hybrid DFT (HSE06) predicts that TaNb$_{2}$W$_{3}$ (space group P4/mmm, tetragonal) has a lowest optical-branch frequency at the BZ center (negative for an imaginary mode) of 62.73 cm^-1. DFT-PBEsol predicts that Ti$_{2}$CSi (space group Pmn2$_{1}$, orthorhombic) has a lowest optical-branch frequency at the BZ center (negative for an imaginary mode) of 170.6 cm^-1, a λ of 0.340 and a conduction-electron mean free path at 300 K of 5.962 nm.